Computed values

Q: What does PBE0-D3(BJ)/SMD//B3LYP-D4 give for O-attack of NH2OH on the Si–N bond of Si(NH2)2(OH)–NHSiH3 (Si3N4 cluster model) in aqueous solution, cleaving that bond (1 M etchant, 3 more waters treated explicitly, associative channel) (remark: this method missed its lab check; no saddle was found, so a constrained structure stands in for it)?
A: The ΔG‡ of TS4 measured from the separated reactants at 25 °C (Si–N scission and H transfer) is 49.5 kJ mol⁻¹.

Q: What does PBE0-D3(BJ)/SMD//B3LYP-D4 give for aqueous-phase Si–N bond cleavage by H2O, aided by NH3, in the SiO_xN_y model cluster Si(OSiH3)2(NH2)-NHSiH3 (1 M etchant, 3 more waters treated explicitly, associative channel) (remark: this method missed its lab check)?
A: The Gibbs free energy change at 25 °C from the separated reactants to transition state 4 (H-transfer step) is 37.0 kJ mol⁻¹, the relative Gibbs energy of intermediate 4 (adduct, 25 °C, separated reactants taken as zero) is 23.7 kJ mol⁻¹, the Gibbs free energy of the fifth transition state (Si–N bond cleavage) relative to the separated reactants at 25 °C is 28.1 kJ mol⁻¹ and the G(product complex) − G(separated reactants) at 25 °C is -14.7 kJ mol⁻¹.

Q: What does LC-ωPBE-D3(BJ)/SMD//B3LYP-D4 give for H3PO4 attack on a Sn(OH)3-OSn(OH)3 cluster representing SnO2 with Sn–O bond rupture in aqueous medium (no explicit water beyond the model, etchant concentration 1 mol·L⁻¹, initial binding of the new group at the metal) (remark: this method missed its lab check; in ωB97M-V/SMD it lies below a neighboring minimum, so is no barrier from that side; includes the metal's uptake of water; the metal may hold too few waters; forms with a further bridge, which can be much lower, were left out)?
A: The ΔG(TS4) vs. separated reactants (Sn–O cleavage, 25 °C) is -14.8 kJ mol⁻¹.

Q: What does ωB97M-V/SMD//B3LYP-D4 give for water-induced Si–N bond scission in aqueous Si(NH2)3-N(CH3)SiH3 (a molecular model of SiCN) (+3 explicit H2O, pure H2O, associative) (remark: this method missed its lab check; in ωB97M-V/SMD it lies below a neighboring minimum, so is no barrier from that side)?
A: The Gibbs free energy change at 25 °C from the separated reactants to transition state 4 (H-transfer step) is 27.1 kJ mol⁻¹.

Q: What does PBE0-D3(BJ)/SMD//B3LYP-D4 give for the breaking of the Si-O bond in a cluster model of SiO2, SiF3-OSi(OH)2F, by HF with H3O⁺ participation in the aqueous phase (explicit solvation by 3 extra waters, 1 molar etchant in preassociated form, associative channel) (remark: this method missed its lab check)?
A: The ΔG(TS4) vs. separated reactants (Si–O cleavage, 25 °C) is 41.5 kJ mol⁻¹ and the G(product complex) − G(separated reactants) at 25 °C is 31.3 kJ mol⁻¹.

Task: estimate the ωB97M-V/SMD//B3LYP-D4 result for the aqueous cleavage of the Si-N bond of Si(OH)F2-NHSiH3 (a cluster model of silicon nitride) by F⁻ with NH4⁺ (3 further explicit waters, etchant at 1 mol/L, its parts already together, associative path) (remark: this method missed its lab check).
Answer: ΔG(TS4) vs. separated reactants (Si–N cleavage, 25 °C) 17.3 kJ mol⁻¹ and G(product complex) − G(separated reactants) at 25 °C -32.9 kJ mol⁻¹

Q: What does ωB97M-V/C-PCM//B3LYP-D4 give for the rupture of the Si–N linkage of SiF3–N(SiH3)2 (a molecular model of silicon nitride) on reaction with the F⁻ ion in water (1 M etchant, 6 more waters treated explicitly, associative channel) (remark: this method missed its lab check)?
A: The ΔG(TS4) vs. separated reactants (Si–N cleavage, 25 °C) is -35.2 kJ mol⁻¹ and the G(product complex) − G(separated reactants) at 25 °C is -62.3 kJ mol⁻¹.

Task: estimate the ωB97M-V/SMD//B3LYP-D4 result for the aqueous cleavage of the Si-N bond of Si(NH2)F2-N(SiH3)2 (a cluster model of silicon nitride) by water (helped by NH3) (3 further explicit waters, etchant at 1 mol/L, associative path) (remark: this method missed its lab check).
Answer: Gibbs energy of the Si–O bond-forming transition state TS4 referenced to infinitely separated reactants at 25 °C 2.0 kJ mol⁻¹, relative Gibbs energy of intermediate 4 (adduct, 25 °C, separated reactants taken as zero) -19.7 kJ mol⁻¹, ΔG for forming the fifth intermediate, an adduct, from the separate reactants at 25 °C -35.4 kJ mol⁻¹, relative free energy of the H-transfer TS6 with respect to the isolated reactants at 25 °C -6.9 kJ mol⁻¹, free-energy change for forming the sixth intermediate (adduct) from the separated reactants at 25 °C -19.6 kJ mol⁻¹ and Gibbs energy of the seventh transition state relative to the separated reactants, Si-N breaks, 25 °C -11.1 kJ mol⁻¹

Q: What does PBE0-D3(BJ)/SMD//B3LYP-D4 give for the reaction of the F⁻ anion with Si(OSiH3)F2–OSiH3 (model compound for SiO2) that cleaves the Si–O linkage in water (1 M etchant, 2 more waters treated explicitly, associative channel) (remark: this method missed its lab check; in ωB97M-V/SMD it lies below a neighboring minimum, so is no barrier from that side)?
A: The ΔG(TS4) vs. separated reactants (Si–O cleavage, 25 °C) is 33.0 kJ mol⁻¹.

Task: estimate the LC-ωPBE-D3(BJ)/SMD//B3LYP-D4 result for Si–Si bond scission in SiF3-Si(SiH3)2GeH3 (SiGe cluster model) by aqueous F⁻ (1 M etchant, 3 more waters treated explicitly, associative channel) (remark: this method missed its lab check; in ωB97M-V/SMD it lies below a neighboring minimum, so is no barrier from that side).
Answer: Gibbs free energy of the fourth transition state (2 H transfers) relative to the separated reactants at 25 °C 23.9 kJ mol⁻¹

Q: What does PBE0-D3(BJ)/SMD//B3LYP-D4 give for the Si-O bond-breaking step in wet etching of Al silicate by aqueous OH⁻ (cluster model SiF3-OAl(OH)2(H2O)) (1 M etchant, 3 more waters treated explicitly, associative channel) (remark: this method missed its lab check; no saddle was found, so a constrained structure stands in for it; includes the metal's uptake of water; the metal may hold too few waters; forms with a further bridge, which can be much lower, were left out)?
A: The ΔG(TS4) vs. separated reactants (Si–O cleavage, 25 °C) is -39.7 kJ mol⁻¹.

Q: What does r²SCAN-D4/SMD//B3LYP-D4 give for Si–N bond cleavage in SiF3-NHCH3 (a cluster model of SiCN) by OH⁻ in aqueous solution (1 M etchant, 3 more waters treated explicitly, associative channel) (remark: this method missed its lab check)?
A: The ΔG(TS4) vs. separated reactants (Si–N cleavage, 25 °C) is -59.2 kJ mol⁻¹ and the G(product complex) − G(separated reactants) at 25 °C is -110.8 kJ mol⁻¹.

Q: What does LC-ωPBE-D3(BJ)/SMD//B3LYP-D4 give for Si–Ge bond cleavage in Si(OH)F2-GeH3 (a cluster model of SiGe) by HF2⁻ in aqueous solution (1 M etchant, 3 more waters treated explicitly, associative channel) (remark: this method missed its lab check; in ωB97M-V/SMD it lies below a neighboring minimum, so is no barrier from that side)?
A: The Gibbs free energy change at 25 °C from the separated reactants to transition state 4 (H-transfer step) is 31.6 kJ mol⁻¹ and the ΔG‡ of TS5 measured from the separated reactants (H-transfer step, 25 °C) is 22.2 kJ mol⁻¹.

Q: What does LC-ωPBE-D3(BJ)/SMD//B3LYP-D4 give for water-induced Si–O bond scission in aqueous Si(OH)2F-OSiH3 (a molecular model of SiO2) (+4 explicit H2O, pure H2O, associative) (remark: this method missed its lab check)?
A: The ΔG(TS4) vs. separated reactants (Si–O cleavage, 25 °C) is 56.5 kJ mol⁻¹ and the G(product complex) − G(separated reactants) at 25 °C is 30.0 kJ mol⁻¹.

Q: What does PBE0-D3(BJ)/SMD//B3LYP-D4 give for the Si–O bond-breaking reaction of H3PO4 with the tin silicate cluster SiF3-OSn(OH)3 in water (1 M etchant, 3 more waters treated explicitly, associative channel) (remark: this method missed its lab check; in ωB97M-V/SMD it lies below a neighboring minimum, so is no barrier from that side; includes the metal's uptake of water; the metal may hold too few waters; forms with a further bridge, which can be much lower, were left out)?
A: The Gibbs free energy change at 25 °C from the separated reactants to transition state 4 (H-transfer step) is -28.4 kJ mol⁻¹.